Simulation summary

Formula, Space group, Functional, Result
Ba2AlSnAs, No. 11, r²SCAN, mean distance from Al to its nearest neighbour 2.374 Å
In4Al3GaN2As6, No. 8, r²SCAN, mean distance from Al to its nearest neighbour 1.902 Å; mean distance from Ga to its nearest neighbour 2.006 Å
Rb4AlIn2GaAs4O2, No. 1, HSE, mean distance from Al to its nearest neighbour 1.740 Å